According to r²SCAN, PdNi3 in I4/mmm has a DOS within ~0.2 eV of E_F of 1.271 states/eV per atom, a near-E_F spin polarization of -81.91 %, a shear modulus (VRH average) of 86.87 GPa, an E_VRH of 228.3 GPa, an elastic tensor component C11 of 284.6 GPa and an elastic tensor component C12 of 165.6 GPa. At the r2SCAN+rVV10 level, Sn3S3Se2Te in P3m1 (remark: doubtful: the average over energy may be far from the value at the Fermi level itself, and can even change the other way) shows a DOS within ~0.2 eV of E_F of 0.139 states/eV per atom.